First-principles data

formula & symmetry & system & functional & mean NN distance [angstrom] & height difference between the highest and lowest nuclei in the film [angstrom] & separation of the closest pair of atoms [angstrom] \\
\hline
hexagonal ZrMn6Ge6 & No. 191 & (10-11) facet, thickness t = 11.5 Å & PBEsol & 2.486 & 10.29 & 2.419 \\